Simulation summary

| crystal | space group | system | experiment | functional | E$_{vac}$ − E$_{VBM}$ [eV] |
|---|---|---|---|---|---|
| LaOBiSeS | - | sheet | - | HSEsol | 5.61 |
| trigonal platinum(IV) sulfide | P-3m1 | two-dimensional crystal, thickness 1 layer | - | HSE06 | 7.10 |
| (0 0 1) orthorhombic ordered Mg$_{0.6}$Zn$_{0.4}$O surface | Immm | 15.1-Å-thick slab | - | PBE | 5.72 |
| monoclinic NaGeI$_3$ | P2$_1$/m | two-dimensional crystal, thickness 1 layer | - | LDA | 6.24 |
| (1 1 0) zinc-blende cadmium(II) sulfide surface | - | 4.2-Å-thick slab | CdS (phase not stated): ionisation energy 6.7 eV (single crystal, (110) face, 1x1 surface) | PBE | 6.01 |
| (0 0 1) monoclinic LN surface | C2/c | 14.7-Å-thick slab | - | PBEsol | 6.24 |
| (11-20) rhombohedral ordered Si$_{0.5}$Ge$_{0.25}$Sn$_{0.25}$ surface | R3m | 8.2 Å film with H-terminated surfaces | - | PBE | 4.62 |
| lead(II) telluride | - | thin (010)-oriented layer, t ≈ 8 Å, outermost Te atoms replaced with S | - | PBEsol | 4.80 |
| (1 1 0) rock-salt lithium chloride surface | Fm-3m | 14.3-Å-thick slab | - | HSE06@PBE | 7.72 |
| (0 0 1) rutile hafnium dioxide surface | - | 14.6-Å-thick slab | - | PBE | 5.58 |
| (0 0 1) orthorhombic perovskite cadmium metastannate surface | - | 8.3-Å-thick slab | - | PBE | 6.60 |
| (0 0 1) baddeleyite-type TaNO surface | - | 5.1-Å-thick slab | - | PBE | 6.83 |